Computed values

## HfAsPS₂ (R3m)
r2SCAN+rVV10 results
net spin moment: 0.00 μB per atom

## U₃Co₃Sb₄ (I-43d)
r2SCAN meta-GGA results
largest atomic magnetic moment: 2.01 Bohr magnetons
saturation magnetisation μ_0M_s: 0.17 T
absolute spin polarisation at the Fermi level: 100 %

## Fe₄BeP (P-3m1)
r2SCAN meta-GGA results
largest atomic magnetic moment: 2.51 Bohr magnetons
saturation magnetisation μ_0M_s: 1.52 T

## Lu₂CoGaO₆ (P31m)
r2SCAN+U results
remark: the magnetic order is undecided
net spin moment: 0.20 μB per atom